Calculated properties

The point defect Co_{Mg} in rock-salt MgO (total magnetization (μB): 3 for q = 0, 2 for q = -1) was studied in r2SCAN meta-GGA (remark: such energies were too low in their lab check), where its vertical transition energy for radiative electron capture, initial charge state 0 equals 0.45 eV, its vertical photoionization energy for electron emission from charge state -1 equals 2.78 eV, its vertical optical emission energy, defect to valence band, charge -1 before capture equals 2.91 eV and its vertical absorption energy for exciting a valence band electron to the defect at charge 0 equals 5.24 eV.
Within GGA-PBEsol, the band of the bend of CH bonded to two C and O (mixed with the umbrella of CH3 bonded to C; 2 modes per cell) at the reacting site before the step O-AlMe(OiPr)* + H2O → O-Al(OH)(OiPr)* + CH4 (earlier: AlMe2(OiPr) monomer binds at O-H and loses Me as CH4) on amorphous InGaZnO4 with 6.9 OH per nm² (1.2 nm² cell) (remark: not checked against measurements; one small patch, and a learned potential made the glass) is found to have a surface-normal component of the infrared intensity per cell of 0.2 km/mol.
aqueous-phase [Hg(C₂H₈N₂)₂]2+ (roughly tetrahedral, singlet, ligand bound by 4 amine N; ligand, in any protonation state: ethylenediamine) was studied in B3LYP-D4/C-PCM with no outer waters, where its largest harmonic vibrational wave number ν̃ equals 3567 1/cm.
Cu 6-mer on clean Ge(100) reconstructed p(2×2) with buckled dimers was studied in r2SCAN+rVV10 (remark: this method missed its lab check; reactions weren't searched for, so a lower one may exist), where its relative energy of the surface-bond-cleaving geometry versus the lowest-lying intact geometry equals -0.50 eV.